Calculated properties

formula; symmetry; case; functional; remark; one third of the trace of the isotropic elastic dipole tensor, Tr(P)/3, in the +1 charge state with the Fermi energy at the valence-band edge (positive if the defect expands the lattice) [eV]
diamond cubic Si; Fd-3m; Mg on Si's site, in its lowest form at each charge; HSE06; the spin is unsure; 7.7